First-principles data

Compound; Space group; Method; Bulk elastic modulus [GPa]
B7 Si1 Ta1 Ti3; No. 63; DFT (r2SCAN); 257